First-principles data

compound  space group  functional  result
Cu$_3$Rh$_2$Ir$_6$PS$_{16}$  I$\bar{4}$2m, no. 121  HSE06  Young's modulus 103 GPa; shear modulus 38 GPa; bulk modulus 106 GPa
Zn$_7$Fe$_2$O$_{10}$  R3m, no. 160  r2SCAN+U  Young's modulus 132 GPa
CuZn$_9$O$_{10}$  P1, no. 1  r2SCAN+U+rVV10  Young's modulus 106 GPa
AgCuAl$_2$S$_4$  Pc, no. 7  r2SCAN  Young's modulus 76 GPa